clean 2×1 Si(001) with all top-layer sites occupied by germanium, neutral Sb atom on Si's site, lateral cell area of 2.36 nm²; r2SCAN+rVV10; mean length of the Sb atom's bonds to the host (in the ninth atomic layer) 2.55 Å
TiO2 (anatase, 8 f.u.) with Dy on 1 of the Ti sites and F on 1 of the O sites, most stable ordering identified (Cm), optimized at zero stress; r2SCAN+rVV10 (remark: not checked against measurements; the anatase cell is probably only metastable; 4f levels left out); share of O in the valence band edge 0.94; share of Ti in the conduction band edge 0.98
B-Ta2O5, C on the O site, 8f position, CN = 2 (Ta), average neighbour distance 1.92 Å; r2SCAN with HSE06 band edges (remark: such peaks were too low in GaN); emission peak if radiative (hole capture at charge +2) 1.68 eV
amorphous In-Ga-Zn oxide (In:Ga:Zn = 1:1:2), Ga atom (bonded to 4 O at 1.81 to 1.89 Å) (the lower in coupling of 2 such), defect-free, quenched sample 1; HSE06 on r2SCAN geometries (remark: such values missed their lab check; a learned potential made the glass); quadrupole coupling C_Q of ⁷¹Ga 14.5 MHz
freestanding ZrO2 membrane with (-111) faces and 5 cation layers, derived from the monoclinic P21/c polymorph, clean slab; one-shot HSE06 on r2SCAN+rVV10 orbitals and geometries (remark: not checked against measurements; the k-mesh can miss a band edge); ionisation energy (mean of both faces) 7.59 eV; electron affinity (mean of both faces) 2.48 eV; theoretical band gap (counting any surface states) 5.11 eV
gas-phase dissociative electron attachment e⁻ + SiMe2(OEt) → SiMe2 + OEt⁻; PBE0-D3(BJ)//ωB97X-D3(BJ) (remark: not checked against measurements); thermochemical threshold energy at 0 K 2.26 eV
amorphous Si44O66 cell representing SiOₓ at x = 1.5, reaction Si-O + H2O → Si-OH + H-O of one molecule with one Si-O bond, at one Si–O bond (1.64 Å) chosen for its low-lying transition state, where the attacked Si has 3 O and 1 Si neighbors and the leaving O has 2 Si neighbors and a bond angle of 141°; r2SCAN on r2SCAN+rVV10 geometries (remark: the same calculation in r2SCAN+rVV10 missed its lab check on reaction energies; the glass is a bond-switching model); reaction energy (from the free gas and the empty glass, negative if favourable) 0.05 eV
an O vacancy near the interface of amorphous Al2O3 on amorphous In3GaZn2O8, 0.4 Å into the amorphous In3GaZn2O8 from interface 1, total charge 0, reaction: the O vacancy + H2 → 2 H on its cations; RPBE + transition-state theory with a kT/h prefactor (remark: one path at one site in one model; not checked against measurements); log10 of the zero-point-corrected forward rate per second (at 125 °C) 5.8; log10 of the zero-point-corrected forward rate per second (at 400 °C) 8.9; log10 of the zero-point-corrected reverse rate per second (at 125 °C) 2.0; log10 of the zero-point-corrected reverse rate per second (at 400 °C) 6.7
Al(CH3CH(CH2)CH3)Cl2 adsorbed on Al-terminated Al3Ta(110); optB88-vdW//rev-vdW-DF2 (remark: the same calculation in rev-vdW-DF2 missed its lab check); adsorption energy (negative if bound) -2.19 eV; formation energy (against Al(s), CH4(g), HCl(g) and H2(g)) -2.05 eV
InAs (F-43m) with Se on 6.25% of the As sites (1.1×10²¹ cm⁻³), periodic array of neutral dopants, at the undoped r2SCAN+rVV10 lattice, no spin-orbit coupling; r2SCAN (remark: not checked against measurements); number of free electrons per dopant 1
fluorinated α-phase Al2O3(0001) with 15.3 F per square nanometre, reaction Al* + 3 F* + 3 Si(CH3)3(OCH3)(g) → Al vacancy + Al(OCH3)3(g) + 3 SiF(CH3)3(g) at a top Al atom (originally bonded to 3 O and 3 F), A = 1.37 nm² per surface cell; r2SCAN+rVV10 (remark: this method missed its lab check on which materials etch); overall reaction energy per atom removed 4.78 eV
dissociative (e,2e) ionization of gas-phase Ni(C2H4)(CO) to C2H4⁺ and neutral Ni(CO); ωB97M-V//ωB97X-D3(BJ) (remark: not checked against measurements; unsure, as CCSD(T) disagrees); thermochemical threshold energy at 0 K 11.81 eV
low-density amorphous InGaZnO4 (5.24 g/cm³), H on metal at interstitial H (charge -1); HSE06 on r2SCAN geometries (remark: such values missed their lab check, which had only other elements; a learned potential made the glass; some sites aren't minima in HSE06; some sites include a lasting rearrangement of the glass; most sites probably have a lower form); size of the quadrupole coupling C_Q of ²H (mean over the 4 sites where it's bonded to 2 In) 0.052 MHz; size of the quadrupole coupling C_Q of ²H (mean over the 4 sites where it's bonded to 1 In and 1 Zn) 0.047 MHz; size of the quadrupole coupling C_Q of ²H (mean over the 8 sites where it's bonded to 2 Zn) 0.066 MHz
neutral B atom interacting with a neutral N atom in vacuum, lowest-energy state found, classical scattering from the repulsive branch, as a function of c.m. collision energy; scalar-relativistic MP2 (remark: not checked against measurements; less sure, as one determinant describes the pair poorly); momentum-transfer cross section (at 1000 eV) 0.175 Å²; momentum-transfer cross section (at 3000 eV) 0.0550 Å²
CsCl-type AlRh; HSE06 (remark: not checked against measurements); ballistic conductance per area (across the (001) plane) 0.436 ×10¹⁵ S/m²; ballistic conductance per area (across the (110) plane) 0.386 ×10¹⁵ S/m²; ballistic conductance per area (across the (111) plane) 0.392 ×10¹⁵ S/m²; ballistic conductance per area (mean over all planes) 0.404 ×10¹⁵ S/m²
wurtzite Al0.75Sc0.25N co-doped with Ca (4.17% of cation sites) and Hf (4.17% of cation sites), zero stress, single Al32Sc12Hf2Ca2N48 SQS, monodomain state; HSE06 (remark: not checked against measurements); piezoelectric constant e33 2.31 C/m²; piezoelectric constant e31 -0.70 C/m²; piezoelectric constant e15 -0.29 C/m²; piezoelectric constant e31,f of a clamped film -2.03 C/m²
splitting of surface-bound AlH2(acac) into AlH2* and acac* at Ir(111), acac: acetylacetonate; rev-vdW-DF2 (remark: this method missed its lab check; the path may rise further; the barrier may be far too high, as the path may not begin at the reactant's lowest pose; only an estimate, as no saddle converged); energy of the transition state relative to the gas-phase reactant -0.18 eV
amorphous SiO2 with 4.1 OH groups/nm², C atom (in a molecule with no bond to the surface; bonded to 3 H and C) of intact adsorbed RuCpEt(CO)2, θ = 0.69 nm⁻²; PBEsol ΔSCF on r2SCAN+rVV10 geometries (remark: its lab check passed, but had no case like this; one small patch, and a learned potential made the glass; the surface is metastable, as it has a lower form); core-level C 1s binding energy (from the vacuum level of the adsorbate-free surface, calibrated to one measured line) 289.71 eV
Si3N4(0001) (β phase) covered by NH2 at 6.0 per nm² and NH at 6.0 per nm², etch step (*N)2(*NH)Si(NH2) + COF2(g) → (*N)2(*NH)SiF + NH2(COF)(g) (COF2 replacing NH2), A = 1.50 nm² per surface cell; transition-state theory on ωB97M-V//r2SCAN+rVV10 with a CCSD(T) cluster correction (remark: r2SCAN+rVV10 missed its lab check on barriers; a barrierless path may exist); log10 of the rate of crossing the barrier in s⁻¹ (from the gas at 1 Torr, per free site, 25 °C) -5.2; log10 of the rate of crossing the barrier in s⁻¹ (from the gas at 1 Torr, per free site, 250 °C) -2.9; log10 of the rate of crossing the barrier in s⁻¹ (from the gas at 1 Torr, per free site, 600 °C) -1.6; log10 of the rate constant of crossing the barrier in s⁻¹ (from the adsorbed state, 25 °C) 0.5; log10 of the rate constant of crossing the barrier in s⁻¹ (from the adsorbed state, 250 °C) 5.6; log10 of the rate constant of crossing the barrier in s⁻¹ (from the adsorbed state, 600 °C) 8.3
C in Fd-3m, No. 227, substitutional Mg dopant, defects of charge -2 at 1 × 10²⁰ cm⁻³, no scattering by free electrons or holes; HSE06 (partly with r2SCAN force constants) + T-matrix and Boltzmann transport (remark: the same calculation in r2SCAN missed its lab check on dopants that give free carriers; from a small supercell, whose images affect the defect strongly); mean phonon-defect scattering rate from the mass change alone (4 THz) 0.045 ns⁻¹; mean phonon-defect scattering rate from the mass change alone (6 THz) 0.26 ns⁻¹; mean phonon-defect scattering rate from the mass change alone (8 THz) 0.97 ns⁻¹; mean phonon-defect scattering rate from the mass change alone (12 THz) 9.3 ns⁻¹; mean phonon-defect scattering rate from the mass change alone (16 THz) 61 ns⁻¹; mean phonon-defect scattering rate from the mass change alone (24 THz) 48 ns⁻¹
P-doped monoclinic HfO2 (P21/c) with 12.5% of cation sites doped and charge-compensating cation vacancies on 3.12% of cation sites, stress-free, Hf27P4O64 SQS supercell, one configuration; PBEsol; mean static permittivity (at fixed strain) 17.8; lowest principal static permittivity (at fixed strain) 15.4; middle principal static permittivity (at fixed strain) 17.3; highest principal static permittivity (at fixed strain) 20.6
wurtzite Al0.67Sc0.33N with P on 8.33% of the anion sites, stress-free, one quasi-random Al32Sc16P4N44 cell; r2SCAN+rVV10; mean Born effective charge of P (perpendicular to c) -2.14 e; mean Born effective charge of P (along c) -2.98 e
HfMo2 in Fd-3m; TASK (remark: not checked against measurements); Fermi surface area summed over both spins 25.1 Å⁻²; mean Fermi velocity 6.97 ×10⁵ m/s; density of states at the Fermi level 0.441 states/(eV atom)
O_Ni defect 3.8 Å beneath the Si-terminated (111) surface of NiSi2, relaxed O position: off-site; rev-vdW-DF2 (remark: this method missed its lab check on pure metals); substitution energy (O taken from gaseous H2O minus H2, Ni returned to ferromagnetic solid Ni) 2.11 eV